Computed values

[r²SCAN] Ru2HoSiC (space group Cmcm, #63): volume per atom = 14.8 Å^3/atom
[r²SCAN with HSE06 band edges] Tb3Cu3Sb4 (space group I-43d), Cu on Tb's site, in the growth that favours it most (remark: further charges may be stable): defect formation energy ΔHD,q (q = 0, EF = EV) = 1.99 eV, defect formation energy ΔHD,q (q = -1, EF = EV) = 2.00 eV, defect formation energy ΔHD,q (q = -2, EF = EV) = 2.06 eV
[r²SCAN with HSE06 band edges] NiAs-type barium oxide (space group P6_3/mmc, #194), vacancy on the O sublattice (VO) (remark: further charges may be stable): number of singly occupied orbitals in the +2 charge state = 0.00, number of singly occupied orbitals in the +1 charge state = 1, number of singly occupied orbitals in the 0 charge state = 0.00
[r²SCAN] Fe3V2Ge2(01-12) surface (space group R3m, #160), outermost layer 2 V, subsurface 2 Fe, from the bulk band edges: valence band maximum below the vacuum level = 3.92 eV
[HSE] DyPSe3S (space group P-1, #2), Mg dopant on a Dy site (MgDy) (remark: 4f levels left out): (0/−) defect level above the top of the valence band = 0.66 eV, (0/−) defect level below the bottom of the conduction band = 1.46 eV
[r²SCAN with HSE06 band edges] Ta4Ag2O11 (space group R-3c, #167), Ti dopant on a Ta site (TiTa), site 18e at 0.36 0 0.25 (remark: further charges may be stable): (0/−) defect level above the top of the valence band = 0.88 eV, (0/−) defect level below the bottom of the conduction band = 3.25 eV
[r²SCAN with HSE06 band edges] ZrF4 (zirconium tetrafluoride) (space group P2_1/c, #14), interstitial Zr (Zr(i)) (remark: further charges may be stable): (4+/2+) defect level above the top of the valence band = 5.68 eV, (4+/2+) defect level below the bottom of the conduction band = 2.16 eV
[HSE] RbSb2Po4 (space group P-1), Rb vacancy: (0/−) defect level above the top of the valence band = 0.00 eV, (0/−) defect level below the bottom of the conduction band = 0.51 eV
[r²SCAN with HSE06 band edges] BiAg3O3 (space group I4_1, #80), Co dopant on a Bi site (CoBi), site 8b at 0.1 0.78 0.63, in equilibrium with the phases into which the crystal would decompose (remark: further charges may be stable): formation energy with the Fermi level at midgap = 1.91 eV
[r²SCAN] CoNiSi4 (space group P4/mmm), (101) surface, ending in 2 Si over CoNi: work function = 5.00 eV
[r²SCAN] cubic perovskite VBaO3(1 0 0) surface, outermost layer VO2, subsurface BaO: work function = 4.91 eV
[r²SCAN+rVV10] Hg4ZnTe5 (space group R3m), (01-12) surface, ending in Hg over Te, Hg, Te and Zn: work function = 4.04 eV